Computed values

Q: What does RPBE//rev-vdW-DF2 give for the reaction Ru(cymene)(chd)(g) + 2/3 O3(g) → Ru(s) + cyclo[C(C(CH2)(CH3))CHCHC(CH3)CHCH](g) + C6H6(g) + 2 H2O(g) (chd: 1,3-cyclohexadiene, cymene: p-cymene) (remark: this method missed its lab check, putting depositions too far uphill)?
A: The electronic reaction energy is -5.80 eV, the reaction free energy with each gas at 1 bar (200 °C) is -7.76 eV, the reaction free energy with each gas at 1 bar (300 °C) is -8.15 eV and the reaction free energy with each gas at 1 bar (400 °C) is -8.53 eV.

Q: What does RPBE//rev-vdW-DF2 give for the reaction 2 Ni(CH2CHCH2)Cp(g) + 31 Al(CH3)2Cl(g) → Ni2Al3(s) + 25/2 AlCp(g) + 31/2 Al(CH3)Cl2(g) + 97/2 H2(g) (remark: this method missed its lab check, putting depositions too far uphill)?
A: The electronic reaction energy is 36.26 eV, the reaction free energy with each gas at 1 bar (200 °C) is 10.03 eV, the reaction free energy with each gas at 1 bar (300 °C) is 6.19 eV and the reaction free energy with each gas at 1 bar (400 °C) is 2.26 eV.

Q: What does RPBE//rev-vdW-DF2 give for the reaction Co(iPr-dad)2(g) + Si2H6(g) → CoSi2(s) + 2 iPr-dad(g) + 3 H2(g) (iPr-dad: 1,4-diisopropyl-1,4-diazabutadiene) (remark: this method missed its lab check, putting depositions too far uphill)?
A: The electronic reaction energy is -1.80 eV, the reaction free energy with each gas at 1 bar (200 °C) is -3.80 eV, the reaction free energy with each gas at 1 bar (300 °C) is -4.18 eV and the reaction free energy with each gas at 1 bar (400 °C) is -4.56 eV.

Q: What does rev-vdW-DF2 give for the reaction Ir(hfac)(CO)2(g) + 1/2 SiH4(g) → Ir(s) + 1/2 SiH3OC(CF3)(CHC(CF3)(O))(g) + 1/2 Hhfac(g) + 2 CO(g) (Hhfac: hexafluoroacetylacetone (enol), hfac: hexafluoroacetylacetonate) (remark: this method missed its lab check, putting depositions too far uphill)?
A: The electronic reaction energy is 0.97 eV, the reaction free energy with each gas at 1 bar (200 °C) is -0.25 eV, the reaction free energy with each gas at 1 bar (300 °C) is -0.49 eV and the reaction free energy with each gas at 1 bar (400 °C) is -0.73 eV.

Q: What does optB88-vdW//rev-vdW-DF2 give for the reaction Ni(acac)2(g) + 8 H2O2(g) → Ni(s) + 10 CO2(g) + 15 H2(g) (acac: acetylacetonate) (remark: this method missed its lab check, putting depositions too far uphill)?
A: The electronic reaction energy is -19.23 eV, the reaction free energy with each gas at 1 bar (200 °C) is -31.31 eV, the reaction free energy with each gas at 1 bar (300 °C) is -33.21 eV and the reaction free energy with each gas at 1 bar (400 °C) is -35.13 eV.

Task: estimate the RPBE//rev-vdW-DF2 result for the reaction Pt(MeCp)(CH3)3(g) + (CH3)3CNH2(g) → Pt(s) + CH3C(CH2)NH2(g) + 5 C2H4(g) (remark: this method missed its lab check, putting depositions too far uphill).
Answer: electronic reaction energy 1.71 eV, reaction free energy with each gas at 1 bar (200 °C) -1.55 eV, reaction free energy with each gas at 1 bar (300 °C) -2.16 eV and reaction free energy with each gas at 1 bar (400 °C) -2.77 eV

Q: What does r²SCAN+rVV10//rev-vdW-DF2 give for the reaction NiCp(NO)(g) + 2 SiH2I2(g) → NiSi(s) + CpH(g) + SiI4(g) + 1/2 H2(g) + 1/2 N2(g) + H2O(g) (remark: this method missed its lab check, putting depositions too far uphill)?
A: The electronic reaction energy is -3.73 eV, the reaction free energy with each gas at 1 bar (200 °C) is -4.05 eV, the reaction free energy with each gas at 1 bar (300 °C) is -4.15 eV and the reaction free energy with each gas at 1 bar (400 °C) is -4.25 eV.